Computed values

| crystal | symmetry | case | method | defect formation energy [eV] |
|---|---|---|---|---|
| Na2AuSn3 | P63/mmc | neutral Au-on-Na antisite (6-fold site), 24-atom cell, from the pure elements | r²SCAN | 1.53 |